Computed values

PBE run on HgSnCO (R3m), (11-20) surface, 14.5 Å film finished: average distance from each atom to its closest neighbor = 2.067 angstrom, separation of the film's two opposite outermost atomic planes = 13.81 angstrom, smallest interatomic separation = 1.950 angstrom
r2SCAN run on CaHF (F-43m), La substituting for Ca, 1 in 8 (remark: doubtful: it includes the strain energy of another functional's geometry) finished: substitution energy E_sub = 1.39 eV